First-principles data

Crystal & Space group & Case & Method & Remark & Result \\
\hline
tetragonal Ti2TaGe2 & P4/mbm, No. 127 & neutral Ti-site vacancy (V(Ti)), 30-atom supercell & LAK & - & density of states within about 0.4 eV of the Fermi level 0.492 states/eV per atom \\
tetragonal PdIn6 & P4/mmm, No. 123 & neutral In-site vacancy (V(In)) (site 1 of 3), 28-atom supercell & AM05 & - & density of states within about 0.4 eV of the Fermi level 0.452 states/eV per atom \\
HfIrAl2 & Cmcm & Ni substituting for Ir, 1 in 8 & DFT-PBEsol & - & density of states within about 0.4 eV of the Fermi level 0.433 states/eV per atom \\
rhombohedral In3S & R-3m, No. 166 & - & DFT-PBEsol & - & density of states within about 0.4 eV of the Fermi level 0.362 states/eV per atom \\
Pt6NbAl8 & Cm & middle pair & HSE03 & - & density of states within about 0.4 eV of the Fermi level 0.230 states/eV per atom \\
Ta4CN & C2/m & - & DFT-r2SCAN & - & density of states within about 0.4 eV of the Fermi level 0.361 states/eV per atom \\
rhombohedral Ta3Ru4Al & R-3m, No. 166 & - & DFT-HSE06 & - & density of states within about 0.4 eV of the Fermi level 0.559 states/eV per atom \\
rhombohedral Hf2WTiC4 & R3m, No. 160 & Se at the C position (Se(C)) (next to 3 Hf and 3 W), substitution level 1/16 & DFT-HSE06 & - & density of states within about 0.4 eV of the Fermi level 0.177 states/eV per atom \\
trigonal Ag7Cu2 & P-3m1, No. 164 & - & TM & - & density of states within about 0.4 eV of the Fermi level 0.279 states/eV per atom \\
trigonal La6NiSn2 & P31m, No. 157 & neutral Sn-site vacancy (V(Sn)), 27-atom supercell & DFT-PBEsol & - & density of states within about 0.4 eV of the Fermi level 1.245 states/eV per atom \\
cubic Mg2YAu & F-43m, No. 216 & Ca at the Y position (Ca(Y)), substitution level 1/8 & DFT-r2SCAN & doubtful: the k-mesh, or the interpolation on it, may be too coarse & density of states within about 0.4 eV of the Fermi level 0.480 states/eV per atom \\
Zr5Ti2N7 & I4/mmm & Ta substituting for Zr (site 2 of 3), 20% Ta & DFT (LDA) & - & density of states within about 0.4 eV of the Fermi level 0.397 states/eV per atom \\
rhombohedral CoPd5 & R32, No. 155 & - & DFT-PBEsol & - & density of states within about 0.4 eV of the Fermi level 1.414 states/eV per atom; spin polarisation near the Fermi level -47.59 %; largest spin moment on one atom 2.203 μB \\
cubic TiCoNiGa & F-43m, No. 216 & Hf at the Ti position (Hf(Ti)), substitution level 1/8 & DFT-PBEsol & - & density of states within about 0.4 eV of the Fermi level 0.874 states/eV per atom; spin polarisation near the Fermi level -1.75 %; net spin moment of the cell 1.318 μB; largest spin moment on one atom 0.181 μB \\
BaIr8P4 & I4/m & - & DFT-PBEsol & - & density of states within about 0.4 eV of the Fermi level 0.411 states/eV per atom; shear modulus (Hill average) 88.18 GPa; Young's modulus (Hill average) 234.3 GPa; elastic constant C11 344.5 GPa; elastic constant C12 185.3 GPa; elastic constant C13 175.3 GPa \\
Sn5Ge8C & Cm & neutral Ge vacancy (site 3 of 8), 42-atom cell & DFT-PBEsol & - & density of states within about 0.4 eV of the Fermi level 0.215 states/eV per atom \\
cubic Li2PdSb & F-43m, No. 216 & neutral Pd-site vacancy (V(Pd)), 32-atom supercell & DFT-r2SCAN & - & density of states within about 0.4 eV of the Fermi level 0.318 states/eV per atom \\
rhombohedral PtPd3Al3Ge & R3, No. 146 & neutral O interstitial (O(i)), 32-atom supercell & TM & - & density of states within about 0.4 eV of the Fermi level 0.195 states/eV per atom \\
trigonal Pd6Ge2S & P31m, No. 157 & neutral Pd-site vacancy (V(Pd)) (4-fold site), 27-atom supercell & r2SCAN+SOC & - & density of states within about 0.4 eV of the Fermi level 0.390 states/eV per atom \\
monoclinic Co3SiGe3 & Cm, No. 8 & - & DFT-HSE06 & - & density of states within about 0.4 eV of the Fermi level 0.455 states/eV per atom \\
trigonal Fe2Si3 & P-3m1, No. 164 & - & rev-vdW-DF2 & - & density of states within about 0.4 eV of the Fermi level 0.625 states/eV per atom \\
tetragonal Y2Pd3ZnSi4 & P-4m2, No. 115 & Co at the Pd position (Co(Pd)) (4-fold site), substitution level 1/12 & DFT-HSE06 & - & density of states within about 0.4 eV of the Fermi level 0.288 states/eV per atom \\
V8Ga2C3N3 & P-3m1 & - & r2SCAN+D3(BJ)-ATM & - & density of states within about 0.4 eV of the Fermi level 0.603 states/eV per atom \\
rhombohedral Ca3Ta3WN8 & R-3m, No. 166 & C at the N position (C(N)) (6-fold site), substitution level 1/16 & DFT-PBEsol & - & density of states within about 0.4 eV of the Fermi level 0.339 states/eV per atom \\
monoclinic AgAu3Sn & C2/c, No. 15 & neutral Ag-site vacancy (V(Ag)), 30-atom supercell & SG4 & - & density of states within about 0.4 eV of the Fermi level 0.300 states/eV per atom \\
cubic Ta3Ni & Pm-3n, No. 223 & - & DFT-HSE06 & - & density of states within about 0.4 eV of the Fermi level 0.774 states/eV per atom \\
Ti5Ru6Al & Immm & - & optB88-vdW & - & density of states within about 0.4 eV of the Fermi level 0.330 states/eV per atom \\
orthorhombic CsFe2SbP & Cmcm, No. 63 & - & WC & - & density of states within about 0.4 eV of the Fermi level 0.834 states/eV per atom; spin polarisation near the Fermi level -58.55 %; largest spin moment on one atom 0.791 μB \\
NiAs-type AuSn & - & Cu at the Au position (Cu(Au)), substitution level 1/16 & HSEsol & - & density of states within about 0.4 eV of the Fermi level 0.289 states/eV per atom \\
rhombohedral Au2GeSb & R-3m, No. 166 & neutral Au-site vacancy (V(Au)), 28-atom supercell & DFT-PBEsol & - & density of states within about 0.4 eV of the Fermi level 0.425 states/eV per atom \\
orthorhombic PtPdAg14 & Amm2, No. 38 & neutral Ag-site vacancy (V(Ag)) (site 5 of 7), 32-atom supercell & DFT-HSE06 & - & density of states within about 0.4 eV of the Fermi level 0.255 states/eV per atom \\
orthorhombic Li4AgCu & Amm2, No. 38 & - & DFT-HSE06 & - & density of states within about 0.4 eV of the Fermi level 0.292 states/eV per atom \\